Computed values

1. Be1 C4 Sc1 Ta3 [P3m1, trigonal]: r2SCAN net spin moment 0.0 μB/atom
2. Au1 Hg1 Se2 Tl1 [P2/c, monoclinic]: HSE06+D3 net spin moment 0.0 μB/atom
3. Au3 Rb1 Tl1 [Cmcm, orthorhombic]: r2SCAN net spin moment 0.0 μB/atom
4. Li7 Sn1 [R-3m, rhombohedral]: PBE net spin moment 0.0 μB/atom
5. C15 HfV2 [Fd-3m]: PBE net spin moment 0.0 μB/atom
6. Br6 Cu1 S2 [P-1, triclinic]: r2SCAN+rVV10 net spin moment 0.0 μB/atom
7. As2 Au3 Cs1 K1 [P-3m1, trigonal]: r2SCAN+rVV10 net spin moment 0.0 μB/atom
8. B3 Be1 O6 Rb1 [P1, triclinic]: r2SCAN+rVV10 net spin moment 0.0 μB/atom
9. pyrite-type MnTe2 [Pa-3, cubic]: r2SCAN net spin moment 0.0 μB/atom
10. B1 CaTe: PBE net spin moment 0.0 μB/atom
11. Cu1 I6 Nb1 [P1, triclinic]: r2SCAN+rVV10 net spin moment 0.0 μB/atom
12. Ca2 O6 Ta1 Yb1 [P21/c, monoclinic]: r2SCAN net spin moment 0.0 μB/atom